Task: estimate the HSE06+D3(BJ) result for monoclinic C₂H₉N₄S₄P [Cc, No. 9].
Answer: average electron effective mass 2.61 mₑ

Task: estimate the r2SCAN+D3(BJ)-ATM result for hexachlorobenzene (perchlorobenzene) (ε_biax = +0.5% in the (100) plane).
Answer: average electron effective mass 0.81 mₑ

Q: What does PBEsol give for cubic NaBaHgBi intermetallic [F4̄3m, No. 216] (ε_biax = +1.5% in the (111) plane) (remark: doubtful)?
A: The average electron effective mass is 0.16 mₑ.

Task: estimate the PBEsol result for Rb2K2AgAuSb2 [Pm].
Answer: average electron effective mass 0.36 mₑ

Task: estimate the r2SCAN+D3(BJ) result for monoclinic hafnium platinum sulfide HfPt₂S₆ [C2/m, No. 12].
Answer: average electron effective mass 0.61 mₑ

Task: estimate the r2SCAN result for monoclinic Au₃PSSe₃ [Cm, No. 8].
Answer: average electron effective mass 0.27 mₑ

Task: estimate the PBEsol result for tetragonal lanthanum orthoniobate [I4₁/amd, No. 141].
Answer: average electron effective mass 1.10 mₑ

Q: What does rVV10 give for GeF4 [C2/c]?
A: The average electron effective mass is 0.71 mₑ.

Task: estimate the TM result for trigonal zirconium(IV) molybdate [P3̄m1, No. 164] (+2% uniaxial deformation along [112̄0]) (remark: doubtful: the cells may differ in a second way, such as a distortion that only some of them made, so their differences needn't come from the stated change).
Answer: average electron effective mass 1.00 mₑ

Q: What does SCAN+rVV10 give for trigonal strontium manganese tungsten oxide SrMnWO₆ [P312, No. 149] (remark: doubtful)?
A: The average electron effective mass is 7.25 mₑ.

Task: estimate the LDA result for hexagonal beryllium selenide [P6₃/mmc, No. 194] (P = 6 GPa).
Answer: average electron effective mass 0.43 mₑ

Task: estimate the non-SCC DFTB+LJ (tight binding) result for monoclinic C₃₀H₁₈ [C2/c, No. 15] (P = 6 GPa).
Answer: average electron effective mass 2.67 mₑ

Task: estimate the r2SCAN result for rhombohedral MgAlGaHfO₆ [R3, No. 146].
Answer: average electron effective mass 0.42 mₑ

Task: estimate the PBEsol result for marcasite ferrous disulfide.
Answer: average electron effective mass 1.47 mₑ

Q: What does HISS give for hexagonal CaGaAsO [P6₃mc, No. 186] (+2.25% [0001]/[11̄00] shear strain) (remark: doubtful)?
A: The average electron effective mass is 0.27 mₑ.

Task: estimate the HSE03 result for monoclinic Cu₂CdSiSe₃Te [Cm, No. 8].
Answer: average electron effective mass 0.13 mₑ

Q: What does HSE06+D3 give for rhombohedral CIn₄Cl₆O [R3m, No. 160]?
A: The average electron effective mass is 1.30 mₑ.

Q: What does r2SCAN+D3(BJ) give for alpha-Bi₂SeO₅ [Aem2, No. 39] (+1.8% [001]/[100] shear strain)?
A: The average electron effective mass is 0.75 mₑ.

Q: What does TM give for rhombohedral Ac₂OH₄ [R3̄m, No. 166]?
A: The average electron effective mass is 1.28 mₑ.

Q: What does r2SCAN give for triclinic C₁₀H₈Cl₂CuI₂N₂ [P1̄, No. 2] (+0.5% uniaxial deformation along [100]) (remark: doubtful)?
A: The average electron effective mass is 3.19 mₑ.

Q: What does r2SCAN+D3(BJ) give for orthorhombic LuVPO [Pmma, No. 51] (remark: doubtful)?
A: The average electron effective mass is 0.83 mₑ.

Q: What does LDA give for SbCl5 [P63/mmc]?
A: The average electron effective mass is 0.30 mₑ.

Task: estimate the rVV10 result for CoSCl [C2/m].
Answer: average electron effective mass 0.64 mₑ

Q: What does v2-sregTM give for tetragonal strontium scandium oxide Sr₂Sc₂O₅ [P4/mmm, No. 123]?
A: The average electron effective mass is 0.77 mₑ.